HISS run on a Ga vacancy near the interface of SiO2 on GaN(1-100), 1.5 Å into the GaN from interface 2, at a site bonded to 4 N, Fermi level at the VBM of GaN, against α-Ga (remark: one site in one model; the defect moves or rebonds away from this site; a hybrid's energy for a metal is a doubtful reference; not checked against measurements) finished: formation energy (charge +4) = 4.92 eV, formation energy (charge +3) = 4.84 eV, formation energy (charge +2) = 6.06 eV, formation energy (charge +1) = 7.12 eV